Computed values

- NiHI (No. 194), +1.5% strain along the [0001] axis, no transverse cell relaxation: LDA (remark: doubtful) density of states within about 0.2 eV of the Fermi level 0.520 states/eV per atom
- SiTiN2 (R-3m), at 15 GPa: PBE density of states within about 0.2 eV of the Fermi level 0.144 states/eV per atom
- CoFe (No. 12), [010] axis strained uniaxially by +4.5%: PBE density of states within about 0.2 eV of the Fermi level 0.892 states/eV per atom, spin polarisation near the Fermi level -67.48 %, largest spin moment on one atom 2.621 μB, energy relative to the unstrained cell 16.04 meV/atom, uniaxial stress, positive in tension 10.18 GPa; vs experiment: unstrained CoFe (Pm-3m): ordered moment = 2.9 μB (for Fe, ordered alloy, neutron diffraction and magnetometer)
- TaNb2Ru3 (P4/mmm), -2.4% biaxial strain in the (100) plane: PW91 density of states within about 0.2 eV of the Fermi level 1.078 states/eV per atom
- Y2FeCo3B4 (C222), +3.6% uniaxial strain along [001], other dimensions held: PBEsol density of states within about 0.2 eV of the Fermi level 0.398 states/eV per atom, energy relative to the unstrained cell 16.21 meV/atom, uniaxial stress, positive in tension 12.31 GPa
- Ti2NbVSi4 (No. 47): rSCAN density of states within about 0.2 eV of the Fermi level 0.532 states/eV per atom
- Ni2AsBr (No. 187), P = 10 GPa: r2SCAN density of states within about 0.2 eV of the Fermi level 0.531 states/eV per atom, mean Fermi velocity 4.261 10⁵ m/s
- ThCr2Si2-type BaPd2As2: rSCAN density of states within about 0.2 eV of the Fermi level 0.437 states/eV per atom